First-principles data

Compound, Case, Functional, Result
layered hexagonal (held flat) ZnO with Co on 4.17% of the cation sites, "stress-free, one quasi-random Zn46Co2O48 cell", r2SCAN+rVV10, effective coordination number of Zn 4.4; mean bond length of Zn 2.024 Å; effective coordination number of Co 4.5; mean bond length of Co 2.025 Å; effective coordination number of O 4.4; mean bond length of O 2.024 Å
"ZnS:Mg (8.33 cat%), layered hexagonal structure with the layers fixed flat", "cell and ions relaxed to zero stress, single Zn44Mg4S48 SQS cell", r2SCAN+rVV10, effective coordination number of Zn 3.4; mean bond length of Zn 2.306 Å; effective coordination number of Mg 4.5; mean bond length of Mg 2.487 Å; effective coordination number of S 3.4; mean bond length of S 2.319 Å
planar-constrained hexagonal h-ZnO doped with Al on 4.17% of cation sites and charge-balanced by 2.08% cation vacancies, "cell and ions relaxed to zero stress, single Zn45Al2O48 SQS cell", r2SCAN+rVV10, effective coordination number of Zn 4.4; mean bond length of Zn 2.020 Å; effective coordination number of Al 4.5; mean bond length of Al 1.851 Å; effective coordination number of O 4.3; mean bond length of O 2.008 Å
B1-phase ZnO with Co occupying 16.7% of cation sites, "cell and ions relaxed to zero stress, single Zn40Co8O48 SQS cell", r2SCAN+rVV10, effective coordination number of Zn 6.0; mean bond length of Zn 2.125 Å; effective coordination number of Co 6.0; mean bond length of Co 2.124 Å; effective coordination number of O 6.0; mean bond length of O 2.125 Å
"(Na, In)-codoped w-ZnO with Na on 25% and In on 25% of cation sites", "cell and ions relaxed to zero stress, single Zn24Na12In12O48 SQS cell", r2SCAN+rVV10, effective coordination number of Zn 3.9; mean bond length of Zn 1.976 Å; effective coordination number of Na 4.1; mean bond length of Na 2.239 Å; effective coordination number of In 4.3; mean bond length of In 2.104 Å
"zinc blende ZnO doped with Y on 8.33% of cation sites, charge-compensated by cation vacancies on 4.17% of cation sites", "cell and ions relaxed to zero stress, single Zn42Y4O48 SQS cell", r2SCAN+rVV10, effective coordination number of Zn 4.0; mean bond length of Zn 1.967 Å; effective coordination number of Y 4.6; mean bond length of Y 2.233 Å; effective coordination number of O 3.7; mean bond length of O 1.978 Å